Calculated properties

With r2SCAN+rVV10, we obtain for an O vacancy near the interface of amorphous HfO2 on monolayer WS2 (4.3 Å into the amorphous HfO2 from interface 2, at a site bonded to 4 Hf) (remark: one site in one model; shallow levels aren't counted; includes a wider rearrangement of the stack; a lower structure may be missing) a stable charge state across the band gap of monolayer WS2 of 2 e.